Calculated properties

- Ta4Cr in R-3m, no. 166: OFR2 electronic density of states near the Fermi level (within about 0.2 eV) 1.123 states/eV per atom